Calculated properties

We ran r²SCAN+rVV10 on monoclinic CsSbTe4 in P2_1/c and found that its formation energy is -0.39 eV/atom.